Compound & Space group & System & Method & Remark & Result \\
\hline
Co2C & Pnnm & - & DFT-LDA & - & near-Fermi-level density of states (DOS, window half-width ≈ 0.4 eV) 1.056 states/eV per atom \\
S5 Se1 Zn6(100) surface & C2 & 17.2 Å film & TM & doubtful: it includes the strain energy of another functional's geometry & surface energy 0.55 J/m^2 \\
Ag1 Al3 Ni1 & P3m1 & neutral silver vacancy, 45-atom cell, from the pure elements & optB88-vdW & doubtful: it includes the strain energy of another functional's geometry & defect formation energy 0.15 eV \\
Ga1 Ni2 Pt1 & I-4m2 & - & PET-OMat-S (machine-learned potential) & - & ΔEf -0.36 eV/atom \\
Mo1 Pt5 V4(110) surface & P4/mmm & 3.8 Å film & vdW-DF-C09 & doubtful: it includes the strain energy of another functional's geometry & surface energy 3.11 J/m^2 \\
Cu2 Lu3 Mg1 Rh3 & Amm2 & - & PET-OMAD-S (machine-learned potential) & - & G_Hill 35.35 GPa; VRH-averaged elastic modulus E 95.80 GPa; highest phonon frequency at q = 0 for the cell used in the calculation 296.1 cm⁻¹; Poisson's ratio (Hill) 0.355; longitudinal wave speed cL in a polycrystal 3.892 km/s; speed of sound (shear waves, polycrystal) 1.845 km/s \\
In1 Ir1 O4(110) surface & I4_1md & 4.6 Å film & DFT (PBEsol) & - & CBM depth below vacuum 6.13 eV \\
cobalt indate & Fd-3m & neutral indium vacancy, 28-atom cell & r2SCAN meta-GGA & - & M_tot per cell 15 Bohr magnetons; maximum local spin moment 2.861 Bohr magnetons \\